{"compound": "Ce3Co5Ni", "space_group": "Imma", "method": "DFT-PBE", "bulk modulus B0 [GPa]": 138}